{"compound": "Pt4Mg3In5", "space_group": "P-43m", "method": "HSE06", "formation energy [eV/atom]": -0.67}
{"compound": "AgMgSe2O6", "space_group": "C2/m", "method": "HSE06", "density of states within about 0.2 eV of the Fermi level [states/eV per atom]": 0.166}
{"compound": "Hg3SbS4", "space_group": "P-43m", "method": "HSE06", "remark": "without LO-TO splitting", "highest zone-center phonon [cm-1]": 216}
{"compound": "TlAl3P4", "space_group": "P3m1", "method": "GFN1-xTB (tight binding)", "remark": "without LO-TO splitting", "highest zone-center phonon [cm-1]": 413}
{"compound": "In2Ti6P", "space_group": "P-62m", "method": "r2SCAN", "volume [Å³/atom]": 17.6}
{"compound": "GaB3N2As2", "space_group": "Imm2", "method": "rev-vdW-DF2", "computed band gap [eV]": 0.20}
{"compound": "InMn2AgTe4", "space_group": "I-42m", "system": "biaxial ε_∥ = -1.5%, (001) plane", "method": "HSE06", "strain normal to the (001) plane [%]": 1.976}
{"compound": "Cd2BeTe3", "space_group": "P3m1", "system": "biaxial ε_∥ = -1.2%, (0001) plane", "method": "HSE06", "computed band gap [eV]": 1.85}